With DFT-r2SCAN, we obtain for Al12As (No. 166) a formation enthalpy of 0.1 eV per atom.

In the lab, SrF2 (Fm-3m) shows a formation enthalpy of -1216.3 kJ/mol, or -4.202 eV/atom (298 K). With r²SCAN+rVV10, we obtain for cubic SrF2 a formation enthalpy of -4.3 eV per atom.

With DFT-r2SCAN, we obtain for ScNiSi (No. 62) a formation enthalpy of -0.9 eV per atom.

With DFT-PBE, we obtain for In2CrGeO8 (Amm2) a formation enthalpy of -1.6 eV per atom.

With DFT-r2SCAN, we obtain for Li4ZnBeO4 (No. 23) a formation enthalpy of -2.0 eV per atom.

With DFT-r2SCAN, we obtain for PbHfO3 (No. 46) a formation enthalpy of -2.8 eV per atom.

Calculations on RaIr2 (No. 191) with DFT-PBE yield a formation enthalpy of 0.0 eV per atom.

Calculations on TbCoC2 (No. 38) with DFT-r2SCAN yield a formation enthalpy of -0.4 eV per atom.